Within HSE06 on r²SCAN geometries, a Zn atom (bonded to 4 O; 3.90 Å from the defect) at an O vacancy (charge 0; the missing O was bonded to 2 In and 1 Zn; nearest metals In at 1.6 Å, Zn at 1.6 Å, In at 2.1 Å, Zn at 2.9 Å and Zn at 3.2 Å) in indium zinc oxide (amorphous, 1 In per 2 Zn) (remark: such values missed their lab check; a learned potential made the glass) is found to have a C_Q(⁶⁷Zn) of -15.9 MHz.
Within LAK on r²SCAN geometries, a Zn atom (neighbours O at 1.91, 1.95 and 2.04 Å; H at 1.60 Å; nearest metal Zn at 2.69 Å; 1.6 Å from the defect) at interstitial H (charge -1; as H on metal; nearest metals Zn at 1.6 Å, Zn at 1.7 Å, Ga at 2.8 Å, Ga at 3.3 Å and Zn at 3.4 Å) in gallium zinc oxide (amorphous, 1 Ga per 1 Zn) (remark: such values missed their lab check; a learned potential made the glass; usually not the lowest form at this charge; includes a lasting rearrangement of the glass) is found to have a C_Q(⁶⁷Zn) of 26.3 MHz and an electric field gradient asymmetry parameter of 0.08.
Within LAK on r²SCAN geometries, a Zn atom (bonded to 4 O; 3.77 Å from the defect) at an O vacancy with one H 3.6 Å away (charge -1; as H on metal; the missing O was bonded to 2 In and 2 Zn; the metals nearest to the vacant site are In at 1.8 Å, In at 2.1 Å, Zn at 2.3 Å, Zn at 2.4 Å and In at 3.5 Å) in amorphous In-Ga-Zn oxide (In:Ga:Zn = 1:1:4) (remark: such values missed their lab check; a learned potential made the glass; it may ionize in a larger cell; metals trap two of the electrons, and in HSE06 such forms are almost never as stable as charge +1) is found to have a C_Q(⁶⁷Zn) of -26.6 MHz.
A Zn atom (bonded to 4 O; 3.49 Å from the defect) at interstitial H (charge -1; as H on metal; nearest metals In at 1.8 Å, Ga at 1.9 Å, Zn at 2.5 Å, Zn at 3.2 Å and In at 3.3 Å) in non-crystalline In–Ga–Zn oxide with [In]:[Ga]:[Zn] = 2:1:3 was studied in r2SCAN (remark: such values missed their lab check; a learned potential made the glass; usually not the lowest form at this charge; includes a lasting rearrangement of the glass), where its C_Q(⁶⁷Zn) equals -19.0 MHz and its electric field gradient asymmetry parameter equals 0.38.
A Zn atom (bonded to 4 O; 4.00 Å from the defect) at an O vacancy holding one H (charge -1; as H on metal; the missing O was bonded to 4 Zn; nearest metals Zn at 1.9 Å, Zn at 2.0 Å, Zn at 2.1 Å, Zn at 2.2 Å and Zn at 3.4 Å) in gallium zinc oxide (amorphous, 1 Ga per 5 Zn) was studied in HSE06 on r²SCAN geometries (remark: such values missed their lab check; a learned potential made the glass; it may ionize in a larger cell; metals trap two of the electrons, and in HSE06 such forms are almost never as stable as charge +1), where its C_Q(⁶⁷Zn) equals -23.5 MHz.
Within HSE06 on r²SCAN geometries, a Zn atom (bonded to 4 O and 1 H; to 5 O without the defect; 1.67 Å from the defect) at an O vacancy holding one H (charge -1; as H on metal; the missing O was bonded to 1 Ga and 3 Zn; nearest metals Zn at 1.7 Å, Ga at 2.1 Å, Zn at 2.5 Å, Zn at 2.8 Å and In at 2.8 Å) in non-crystalline In–Ga–Zn oxide with [In]:[Ga]:[Zn] = 2:1:2 (remark: such values missed their lab check; a learned potential made the glass; it may ionize in a larger cell; metals trap two of the electrons, and in HSE06 such forms are almost never as stable as charge +1) is found to have a C_Q(⁶⁷Zn) of 25.6 MHz.
Within LAK on r²SCAN geometries, a Zn atom (neighbours O at 1.94, 2.03 and 2.05 Å; H at 1.64 Å; nearest metal Ga at 3.15 Å; 1.64 Å from the defect) at interstitial H (charge -1; as H on metal; nearest metals Zn at 1.6 Å, Ga at 1.9 Å, Ga at 3.0 Å, Ga at 3.1 Å and Ga at 3.2 Å) in non-crystalline In–Ga–Zn oxide with [In]:[Ga]:[Zn] = 1:2:1 (remark: such values missed their lab check; a learned potential made the glass; usually not the lowest form at this charge) is found to have a C_Q(⁶⁷Zn) of 11.3 MHz and an electric field gradient asymmetry parameter of 0.39.
Within LAK on r²SCAN geometries, a Zn atom (bonded to 4 O; 3.25 Å from the defect) at interstitial H (charge -1; as a hydroxyl; nearest metals Ga at 2.1 Å, Ga at 2.3 Å, In at 2.4 Å, Zn at 2.7 Å and Zn at 3.2 Å) in amorphous In-Ga-Zn oxide (In:Ga:Zn = 2:3:1) (remark: such values missed their lab check; a learned potential made the glass; the structure isn't a minimum in HSE06; metals trap two of the electrons, and in HSE06 such forms are almost never as stable as charge +1) is found to have a C_Q(⁶⁷Zn) of 18.2 MHz.
A Zn atom (bonded to 5 O; 2.50 Å from the defect) at interstitial H (charge -1; as a hydroxyl; nearest metals Zn at 2.3 Å, Zn at 2.5 Å, Zn at 2.7 Å, In at 2.7 Å and In at 2.7 Å) in indium zinc oxide (amorphous, 1 In per 3 Zn) was studied in r2SCAN (remark: such values missed their lab check; a learned potential made the glass; it may ionize in a larger cell; metals trap two of the electrons, and in HSE06 such forms are almost never as stable as charge +1), where its C_Q(⁶⁷Zn) equals -29.2 MHz and its electric field gradient asymmetry parameter equals 0.44.
A Zn atom (bonded to 4 O; 3.26 Å from the defect) at an O vacancy (charge 0; the missing O was bonded to 4 Zn; nearest metals Zn at 1.7 Å, Zn at 1.8 Å, Zn at 2.0 Å, Zn at 3.1 Å and Zn at 3.3 Å) in amorphous Ga-Zn oxide (Ga:Zn = 1:2) was studied in HSE06 on r²SCAN geometries (remark: such values missed their lab check; a learned potential made the glass), where its C_Q(⁶⁷Zn) equals -10.7 MHz.
A Zn atom (bonded to 3 O; 3.41 Å from the defect) at an O vacancy (charge +2; the missing O was bonded to 1 In and 3 Zn; nearest metals Zn at 2.0 Å, Zn at 2.0 Å, In at 2.4 Å, Zn at 2.5 Å and Zn at 2.9 Å) in amorphous In-Ga-Zn oxide (In:Ga:Zn = 1:3:6) was studied in HSE06 on r²SCAN geometries (remark: such values missed their lab check; a learned potential made the glass), where its C_Q(⁶⁷Zn) equals 56.8 MHz.
A Zn atom (bonded to 4 O; 3.66 Å from the defect) (the higher in coupling of 2 such) at an O vacancy holding one H (charge -1; as H on metal; the missing O was bonded to 1 In and 2 Zn; nearest metals Zn at 1.7 Å, Zn at 1.9 Å, In at 2.1 Å, Zn at 3.3 Å and Zn at 3.5 Å) in indium zinc oxide (amorphous, 1 In per 1 Zn) was studied in r2SCAN (remark: such values missed their lab check; a learned potential made the glass; it may ionize in a larger cell; metals trap two of the electrons, and in HSE06 such forms are almost never as stable as charge +1), where its C_Q(⁶⁷Zn) equals -14.4 MHz and its electric field gradient asymmetry parameter equals 0.32.
Within LAK on r²SCAN geometries, a Zn atom (bonded to 4 O; 3.89 Å from the defect) at an O vacancy (charge +2; the missing O was bonded to 4 Zn; nearest metals Zn at 2.5 Å, Zn at 2.6 Å, Zn at 2.6 Å, Zn at 2.9 Å and Zn at 3.0 Å) in amorphous In-Ga-Zn oxide (In:Ga:Zn = 5:1:6) (remark: such values missed their lab check; a learned potential made the glass) is found to have a C_Q(⁶⁷Zn) of 25.1 MHz.
Within r2SCAN, a Zn atom (bonded to 5 O; 3.87 Å from the defect) at two interstitial H from a split H2 (charge 0; as one H on metal and a hydroxyl; the metals nearest to either H are Zn at 1.6 Å, Zn at 2.4 Å, In at 2.5 Å, Zn at 2.6 Å and In at 2.7 Å) in amorphous In-Zn oxide (In:Zn = 2:1) (remark: such values missed their lab check; a learned potential made the glass) is found to have a C_Q(⁶⁷Zn) of 16.3 MHz and an electric field gradient asymmetry parameter of 0.68.
Within HSE06 on r²SCAN geometries, a Zn atom (bonded to 4 O at 1.91 to 2.10 Å) in amorphous In-Zn oxide (In:Zn = 1:5) (defect-free, quenched sample 6) (remark: such values missed their lab check; a learned potential made the glass) is found to have a C_Q(⁶⁷Zn) of 24.3 MHz.
A Zn atom (bonded to 4 O; 3.07 Å from the defect) at interstitial H (charge +1; as a hydroxyl; nearest metals Zn at 2.3 Å, Zn at 2.4 Å, Ga at 2.8 Å, Zn at 3.1 Å and Ga at 3.2 Å) in non-crystalline In–Ga–Zn oxide with [In]:[Ga]:[Zn] = 1:1:2 was studied in LAK on r²SCAN geometries (remark: such values missed their lab check; a learned potential made the glass), where its C_Q(⁶⁷Zn) equals 51.3 MHz.
Within r2SCAN, a Zn atom (bonded to 4 O at 1.97 to 2.07 Å) in non-crystalline In–Ga–Zn oxide with [In]:[Ga]:[Zn] = 1:4:1 (undefected host, quenched structure no. 3) (remark: such values missed their lab check; a learned potential made the glass) is found to have a C_Q(⁶⁷Zn) of -10.9 MHz and an electric field gradient asymmetry parameter of 0.61.
A Zn atom (bonded to 4 O at 1.89 to 2.11 Å) in amorphous In-Ga-Zn oxide (In:Ga:Zn = 1:3:2) (defect-free, quenched sample 8) was studied in r2SCAN (remark: such values missed their lab check; a learned potential made the glass), where its C_Q(⁶⁷Zn) equals -22.7 MHz and its electric field gradient asymmetry parameter equals 0.84.
Within LAK on r²SCAN geometries, a Zn atom (bonded to 5 O; to 4 O without the defect; 3.79 Å from the defect) at an O vacancy with one H 2.7 Å away (charge -1; as H on metal; the missing O was bonded to 1 In, 1 Ga and 1 Zn; the metals nearest to the vacant site are Zn at 1.8 Å, In at 1.8 Å, In at 2.8 Å, In at 2.9 Å and Ga at 3.1 Å) in non-crystalline In–Ga–Zn oxide with [In]:[Ga]:[Zn] = 4:2:3 (remark: such values missed their lab check; a learned potential made the glass; metals trap two of the electrons, and in HSE06 such forms are almost never as stable as charge +1) is found to have a C_Q(⁶⁷Zn) of 14.4 MHz.
A Zn atom (bonded to 5 O at 1.94 to 2.41 Å) in amorphous In-Ga-Zn oxide (In:Ga:Zn = 4:1:1) (defect-free, quenched sample 5) was studied in HSE06 on r²SCAN geometries (remark: such values missed their lab check; a learned potential made the glass), where its C_Q(⁶⁷Zn) equals -14.1 MHz.
A Zn atom (bonded to 4 O; 2.81 Å from the defect) at interstitial H (charge -1; as H on metal; nearest metals Ga at 1.6 Å, Zn at 2.1 Å, Zn at 2.8 Å, Ga at 2.9 Å and Zn at 3.5 Å) in amorphous Ga-Zn oxide (Ga:Zn = 2:1) was studied in r2SCAN (remark: such values missed their lab check; a learned potential made the glass; usually not the lowest form at this charge; includes a lasting rearrangement of the glass), where its C_Q(⁶⁷Zn) equals -14.2 MHz and its electric field gradient asymmetry parameter equals 0.53.
A Zn atom (bonded to 4 O; 3.79 Å from the defect) at an O vacancy holding one H (charge +1; as H on metal; the missing O was bonded to 2 Ga and 1 Zn; nearest metals Ga at 1.8 Å, Ga at 2.2 Å, Zn at 2.4 Å, Ga at 2.9 Å and Ga at 3.1 Å) in gallium zinc oxide (amorphous, 5 Ga per 1 Zn) was studied in r2SCAN (remark: such values missed their lab check; a learned potential made the glass), where its C_Q(⁶⁷Zn) equals -19.8 MHz and its electric field gradient asymmetry parameter equals 0.05.
Within r2SCAN, a Zn atom (bonded to 4 O; 3.94 Å from the defect) at an O vacancy holding two H (charge +2; as one H on metal and a hydroxyl; the missing O was bonded to 2 In and 1 Zn; nearest metals Zn at 1.9 Å, In at 2.3 Å, In at 2.5 Å, Zn at 2.7 Å and In at 3.4 Å) in amorphous In-Zn oxide (In:Zn = 5:1) (remark: such values missed their lab check; a learned potential made the glass; the sign means little, as η is near 1) is found to have a C_Q(⁶⁷Zn) of 22.9 MHz and an electric field gradient asymmetry parameter of 0.91.
A Zn atom (with a share of the trapped electrons; neighbours O at 1.94, 2.01 and 2.20 Å; nearest metal In at 2.65 Å; 1.89 Å from the defect) at an O vacancy holding one H (charge -1; as H on metal; the missing O was bonded to 2 In, 1 Ga and 1 Zn; nearest metals In at 1.8 Å, Zn at 1.9 Å, Ga at 2.3 Å, In at 2.6 Å and Zn at 3.0 Å) in amorphous InGaZnO4 was studied in LAK on r²SCAN geometries (remark: such values missed their lab check; a learned potential made the glass; it may ionize in a larger cell; metals trap two of the electrons, and in HSE06 such forms are almost never as stable as charge +1), where its C_Q(⁶⁷Zn) equals 21.5 MHz and its electric field gradient asymmetry parameter equals 0.78.